Computed values

Cd substituting for Ga (site 1 of 2) in In2GaP3 (space group P3m1) (1 in 6) was studied in DFT-PBEsol, where its a equals 4.064 Å, its cell length c equals 19.92 Å, its average distance from the dopant site to its 4 nearest neighbors equals 2.554 Å and its relative variation of the volume per atom equals 0.825 %.
Within DFT (LDA), orthorhombic Fe2CoCu (space group #47) is found to have an a of 2.441 Å, a cell length b of 3.526 Å, a cell length c of 4.867 Å, a mass per unit volume of 9.281 g/cm3, an average nearest-neighbor distance ⟨dNN⟩ of 2.392 Å and a shortest nearest-neighbor distance of 2.350 Å.